At the OFR2 level, TiCuAl4 [I4/mmm, tetragonal] shows a volume of 18.2 Å³ per atom.
At the DFT-HSE06 level, LuCu4In [F-43m, cubic] ((001)-plane biaxial strain: +2.4%) shows a volume of 15.9 Å³ per atom.
At the TM level, ordered CdSnP0.5Sb1.5 [C2, monoclinic] shows a volume of 31.5 Å³ per atom.
At the BLYP level, NbW2Mo [F-43m] shows a volume of 17.1 Å³ per atom.